Simulation summary

| compound | space group | case | theory | remark | result | measured |
|---|---|---|---|---|---|---|
| ordered Sn0.2Ge0.8Te | Cm, #8 | (0 1 0) surface plane, 6.3 Å thick film | DFT-PBE | doubtful: it includes the strain energy of another functional's geometry | surface formation energy 0.32 J/m² | - |
| zinc-blende CuCl | F-43m | (110) surface, 9.4 Å film | DFT-r2SCAN | - | surface formation energy 0.07 J/m² | - |
| aluminum tantalate (AlTaO4) | I41md, #109 | (1 1 0) surface plane, 4.6 Å thick film | MACE-MPA-0 (machine-learned potential) | - | surface formation energy 1.02 J/m² | - |
| indium aluminum gallium selenide (In3AlGa2Se6) | - | sheet | DFT-PBEsol | - | me* 0.18 m_e | - |
| calcium tungsten molybdenum oxide (Ca2WMoO8) | C2, #5 | Zn at the Ca position (site 1 of 2), 1 out of 4 | HSE06@PBE | - | calculated largest spacing between adjacent energy levels near the Fermi level 4.883 eV; calculated energy gap between occupied and unoccupied states 4.883 eV | - |
| AlGaPSb | P3m1, #156 | - | HSE06@PBE | - | calculated band gap 0.73 eV | - |
| 2H ε-gallium selenide | - | Si at the Ga position (site 2 of 2), 1 out of 16 | PBE+D3(BJ) | doubtful | cell spin magnetic moment 0.100 Bohr magnetons; max. atomic spin moment ms 0.009 Bohr magnetons | - |
| Ge5SSe2Te2 | Cm | - | MACE-MPA-0 (machine-learned potential) | - | enthalpy of formation -0.15 eV atom⁻¹ | - |
| trititanium aluminide (Ti3Al) | P63/mmc, #194 | Hf at the Ti position, -2.25% biaxial strain in the (0001) plane, 1/18 doping | DFT-PBEsol | - | substitutional energy 0.41 eV | - |
| rock-salt potassium chloride | - | - | DFT-HSE06 | - | calculated band gap 6.66 eV | band gap = 8.4 eV (rocksalt) |
| indium scandium telluride (InScTe3) | Cm, #8 | sheet, 1L nanosheet | DFT (LDA) | doubtful: it includes the strain energy of another functional's geometry | enthalpy of formation -0.69 eV atom⁻¹ | - |
| MgO | - | (0001) film, about 11 Å thick, with Ni for the outermost Mg | DFT-PBE | - | mean NN distance 2.034 Å; z_max − z_min of the atomic positions 8.460 Å; first-neighbor distance from a substitutional site to the film's host atoms 2.034 Å | - |
| CuPt intermetallic | P4/mmm, #123 | - | PET-OMat-S (machine-learned potential) | doubtful: the cell and its end members may not have kept one structure | ΔE_mix vs. Fm-3m Pt and Fm-3m Cu -129.3 meV/atom | - |
| Hg4S2TeSe | P-4m2 | neutral Hg interstitial, 32-atom cell, from the pure elements | revPBE+D3 | doubtful: it includes the strain energy of another functional's geometry | defect formation enthalpy ΔHf 0.82 eV | - |
| gallium aluminum sulfide (GaAlS3) | Cm, #8 | - | DFT-PBEsol | without LO-TO splitting | maximum zone-center phonon frequency (no LO-TO splitting) 471 cm⁻¹ | - |
| Fe4Co6MnNi5 intermetallic | Fmmm, #69 | - | DFT-PBE | - | volume 11.2 Å3/atom | - |